| formula | space group | system | theory | remark | substitution energy E_sub [eV] |
|---|---|---|---|---|---|
| D022 Pd3In | - | Sn_In defect, 1 in 8 | r²SCAN+D3(BJ) | - | -0.11 |
| Hf3TiSe4Te4 | P3m1 | Bi_Se defect (site 3 of 4), 1 in 12 | r²SCAN+D3(BJ)-ATM | - | 2.98 |
| Nb2Pt3S8Se2 | P-3m1 | As_Se defect, 1 in 6 | HSE06+D3(BJ) | - | 0.82 |
| Mn2SnS4 | Cmmm | P_S defect (5-fold site), 1 in 16 | GGA-PBEsol | - | 1.50 |
| SrCa2ZnO4 | Cmcm | Al_Zn defect, 1 in 4 | HSE | - | -1.26 |
| tistarite (Ti2O3) | - | Hf_Ti defect, 1 in 16 | LDA | doubtful: it includes the strain energy of another functional's geometry | -0.03 |
| HfZrSbAs | P6_3mc | Nb_Zr defect, 1 in 8 | LDA | doubtful: it includes the strain energy of another functional's geometry | 1.47 |
| SrPdSn3 | I4mm | Zr substituting for Sr, 1 in 5 | r²SCAN | - | 2.84 |
| La6IrCo | R-3 | Pd substituting for Co, 1 in 4 | GGA-PBEsol | - | -0.79 |
| LuMoO4 | C2/c | La_Lu defect, 1 in 4 | vdW-DF | doubtful: it includes the strain energy of another functional's geometry | 0.06 |
| In2Si2O7 | C2/m | Ga_In defect, 1 in 8 | MS0 | doubtful: it includes the strain energy of another functional's geometry | -0.04 |
| ScNi2B | P3_212 | Pd_Ni defect, 1 in 18 | PET-OMat-S (machine-learned potential) | - | -0.09 |
| Ba2BiTaO6 | R-3 | Sr substituting for Ba, 1 in 8 | r²SCAN | - | 0.12 |
| Cu3NbSeTe3 | R3m | P_Se defect, 1 in 4 | MACE-MPA-0 (machine-learned potential) | - | 1.19 |
| Bi4STe5 | P1 | As substituting for Te (site 5 of 5), 1 in 15 | PET-OMat-S+D3(BJ) (machine-learned potential) | - | 0.73 |
| Ag4InBi | F-43m | Al_In defect, 1 in 4 | MS0 | - | 0.37 |
| TiSe | P-6m2 | S_Se defect, 1 in 18 | optB88-vdW | doubtful: it includes the strain energy of another functional's geometry | -0.92 |
| Li2OsCl6 | R-3 | Al_Os defect, 1 in 4 | r²SCAN | doubtful: it includes the strain energy of another functional's geometry | -4.77 |
| CaSc2O4 | Cmcm | In substituting for Ca, 1 in 6 | LAK | doubtful: it includes the strain energy of another functional's geometry | 5.36 |
| BaRh4O8 | R-3m | S_O defect (site 1 of 2), 1 in 16 | r²SCAN+rVV10 | - | 0.74 |
| SnGeSi10 | P3m1 | Mg_Sn defect, 1 in 4 | r²SCAN | doubtful | 0.88 |
| TaW3 | P4/mmm | Zr_Ta defect, 1 in 8 | rev-vdW-DF2 | doubtful: it includes the strain energy of another functional's geometry | 0.70 |
| SnGe3Si10 | R3m | In_Ge defect (site 2 of 3), 1 in 9 | GGA-PBEsol | - | 0.84 |
| MgAg2Zn | Fm-3m | Ca_Mg defect, 1 in 8 | SevenNet-0 (machine-learned potential) | - | 0.03 |
| RhPCl2 | - | Si_P defect in a sheet, 1 in 9 | r²SCAN | - | 1.06 |
| In3Ga3S2Te4 | Cm | Zn_Ga defect (site 2 of 3), 1 in 9 | rVV10 | - | 0.54 |
| HfSn3S2Se6 | Pm | Te_S defect (next to 3 Sn), 1 in 8 | rev-vdW-DF2 | - | 0.49 |
| In7AlP2As6 | Pmm2 | Sb_P defect (next to 4 In), 1 in 4 | optB88-vdW | doubtful: it includes the strain energy of another functional's geometry | 0.50 |
| Ga7P3As4 | R3 | Bi substituting for As (site 2 of 2), 1 in 8 | r²SCAN+D4 | doubtful: it includes the strain energy of another functional's geometry | 1.46 |
| MgCd3Hg2Te6 | P1 | Sb_Te defect (site 1 of 6), 1 in 12 | GGA-PBEsol | - | 1.62 |
| RhGe4 | P3_121 | Al_Ge defect (site 1 of 3), 1 in 24 | HSE | - | -0.65 |
| VAu3 | Pmmn | Nb_V defect, 1 in 8 | PET-OMat-S (machine-learned potential) | - | -0.24 |